DFT results

formula & system & theory & log10 of the forward rate constant in s⁻¹ at 200 °C & log10 of the forward rate constant in s⁻¹ at 300 °C & log10 of the forward rate constant in s⁻¹ at 400 °C & common logarithm of the rate constant of the back reaction in s⁻¹ per site, at 300 °C and unit coverages \\
\hline
the reaction N2H4* → NH2NH* + H* on Ru(0001) precovered with 1.3 dmbd per nm² & 1.59 nm² cell, dmbd: 2,3-dimethylbutadiene & harmonic transition-state theory on RPBE//rev-vdW-DF2 & 5.5 & 6.9 & 7.9 & 0.7 \\